Crystal, System, Functional, Remark, Isotropic ⁵⁹Co hyperfine coupling a [MHz], Axial ⁵⁹Co hyperfine coupling b (A∥ = a + 2b) [MHz]
rutile (TiO2), "Co-on-Ti substitution (Co_{Ti}), charge +1, spin 1, about C1 symmetry, nucleus: Co with 6 O at 1.81 to 1.92 Å, part of the defect, 1.81 Å from the atom with the most spin", r²SCAN on HSE06 geometries, "transition-metal guests' couplings missed their lab check; this charge is never the stable one; the orbital term is left out, and may be large; in a test radical the isotropic part was over 25% off the all-electron value", -74.9, -38.2